DFT results

We ran Ziman's formula (on r²SCAN's electron-phonon coupling, with PBEsol's spin-orbit correction) on the zirconium tantalum carbide Zr2Ta2C3 (space group R-3m) (spin-orbit: if heavy) and found that its relative increase in electron-phonon resistivity with temperature at 300 K in r²SCAN (spin-orbit correction included, if any) is 0.480 % per K.

We ran Ziman's formula (on r²SCAN's electron-phonon coupling, with PBEsol's spin-orbit correction) on the scandium hafnium nitride Sc3HfN4 (space group Pm-3m) and found that its relative increase in electron-phonon resistivity with temperature at 300 K in r²SCAN (spin-orbit correction included, if any) is 0.515 % per K.